{"compound": "a stack of amorphous HfO2 between TaN(001) electrodes", "system": "interface 2", "method": "DFT-HSE06", "remark": "one small model of the interface; this method failed its lab check", "SBH for electrons at the metal/oxide contact [eV]": 1.11}
{"compound": "stack of monoclinic HfO2(010) between TiN(001) electrodes with 3.7 more O per nm²", "system": "interface no. 2", "method": "LAK", "remark": "one small model of the interface; the same calculation in HSE06 failed its lab check", "SBH for electrons at the metal/oxide contact [eV]": 1.81}
{"compound": "TiN(001)/amorphous ZrO2/TiN(001) MIM structure", "system": "interface no. 2", "method": "DFT-HSE06", "remark": "one small model of the interface; this method failed its lab check", "SBH for electrons at the metal/oxide contact [eV]": 1.02}